Simulation summary

1. ZrTiN2 (zirconium titanium nitride) in P4/mmm, No. 123: DFT-r2SCAN net spin moment 0.0 μB per atom
2. MgZnTe2 (magnesium zinc telluride) in P-4m2, No. 115: HSEsol net spin moment 0.0 μB per atom
3. HfZrSeS5 in Pm: DFT-r2SCAN net spin moment 0.0 μB per atom
4. MgAs2 (magnesium arsenide) in P2_1/c, No. 14: r2SCAN+rVV10 net spin moment 0.0 μB per atom
5. BaTe3 (barium telluride) in P-42_1m, No. 113: HSEsol net spin moment 0.0 μB per atom
6. C2CuLiO10Sr4 in Amm2, No. 38: r2SCAN+rVV10 net spin moment 0.0 μB per atom
7. Zr4MoN4 in I4/m: DFT-r2SCAN net spin moment 0.0 μB per atom
8. Sc2BiTe in Pbcm: r2SCAN+rVV10 net spin moment 0.0 μB per atom
9. Sc2VO5 (scandium vanadium oxide) in P1, No. 1: DFT-r2SCAN (remark: the magnetic order is undecided) net spin moment 0.1 μB per atom
10. ScZr2In intermetallic in I4/mmm, No. 139: DFT-PBEsol net spin moment 0.0 μB per atom
11. InAlN2 (indium aluminum nitride) in Pmc2_1, No. 26: r2SCAN+rVV10 net spin moment 0.0 μB per atom
12. Cr2VTe4 (chromium vanadium telluride) in C2/m, No. 12: r2SCAN+rVV10 net spin moment 1.3 μB per atom